r²SCAN, for the best-conducting or the mean polarisation run on SrNbO₃ (space group I4/mcm) finished: ħω_p of the lowest plasmon (most conductive polarisation or polarisation average) = 2.22 eV
r²SCAN+rVV10 run on TlI₃ (space group P3̄c1), (101̄1) surface (remark: perhaps lowered by a distortion) finished: specific surface energy = 0.3 J m⁻²
r²SCAN+rVV10 run on Na2NbN2 (space group R-3m) finished: theoretical density = 3.64 g cm⁻³, energy relative to the most stable decomposition products = 69 meV per atom, cohesion energy = 4.49 eV atom⁻¹, total density of states (TDOS) at EF = 0.28 per eV per atom
r²SCAN+rVV10 run on Sc₂Ge₅Te₉ (space group P31m) finished: net magnetic moment μ = 0.0 μ_B/atom
DD-r²SCANH run on CaCr₂O₇ (space group P2₁) finished: minimum direct energy gap less the fundamental gap with the dielectric-dependent hybrid DD-r²SCANH = 0.01 eV
r²SCANh run on Co₃TiO₈ (space group P2₁/c) (remark: the magnetic order is undecided) finished: site magnetic moment (max.) = 0.63 μB, magnetisation μ0M = 0.33 T, energy change from FM to the most stable non-FM ordering = 1 meV per magnetic atom
r²SCAN+D4 run on Bi₂Te (space group P3̄m1) finished: G-modulus = 18 GPa, Young's modulus (Y) = 45 GPa
r²SCAN+rVV10 run on AcCu2In (space group Fm-3m) finished: theoretical density = 9.02 g cm⁻³, energy relative to the most stable decomposition products = 154 meV per atom, cohesion energy = 3.85 eV atom⁻¹, total density of states (TDOS) at EF = 0.39 per eV per atom